We ran HSE06 on tetragonal GaCuPt2 (P4/mmm, no. 123) and found that its volume is 14.0 Å³/atom.
We ran r²SCAN+SOC on orthorhombic AgRhCaSrN (Pmmm, no. 47) and found that its volume is 20.7 Å³/atom.
We ran HSE06+D3 on Hf3S2Se3Te (Cm) and found that its volume is 25.8 Å³/atom.
When monoclinic RuCu3Ag4Co4 (Cm, no. 8) is calculated with PBEsol, the volume is 13.2 Å³/atom.
When triclinic HgSnS2 (P-1, no. 2) is calculated with r²SCAN, the volume is 24.2 Å³/atom.
When orthorhombic CdPb2S3 (Cmcm, no. 63) is calculated with r²SCAN, the volume is 24.7 Å³/atom.
We ran PBEsol on Ba2AuSb (Fm-3m) and found that its volume is 33.3 Å³/atom.
We ran r²SCAN+rVV10 on trigonal Ga2Mg2S2Se3 (P-3m1, no. 164) and found that its volume is 22.0 Å³/atom.